{"formula": "NpNi2Ge2", "sg": "P4/mmm", "case": "+1% uniaxial strain along [001]", "xc": "PBEsol", "cell volume per atom [Å^3/atom]": 15}
{"formula": "Na2ThSb2", "sg": "P-3m1, No. 164", "xc": "MACE-MPA-0 (machine-learned potential)", "cell volume per atom [Å^3/atom]": 32}
{"formula": "LaAuSe2", "sg": "Pc, No. 7", "xc": "PBEsol", "cell volume per atom [Å^3/atom]": 30}
{"formula": "Hg3ZnS2Te2", "sg": "P3m1, No. 156", "case": "(0001) in-plane biaxial strain of +1.2%", "xc": "r2SCAN", "cell volume per atom [Å^3/atom]": 29}
{"formula": "Ca4O3", "sg": "R-3m, No. 166", "case": "4 GPa", "xc": "PET-OMAD-S (machine-learned potential)", "cell volume per atom [Å^3/atom]": 16}
{"formula": "La2Ir3CuZn4", "sg": "P-4m2, No. 115", "xc": "PBEsol", "cell volume per atom [Å^3/atom]": 18}
{"formula": "Cu2FeAlO4", "sg": "P-3m1, No. 164", "xc": "MACE-MPA-0 (machine-learned potential)", "cell volume per atom [Å^3/atom]": 11}
{"formula": "NbP6O12", "sg": "R-3, No. 148", "case": "(0001) in-plane biaxial strain of +2.4%", "xc": "r²SCAN+D3(BJ)", "cell volume per atom [Å^3/atom]": 15}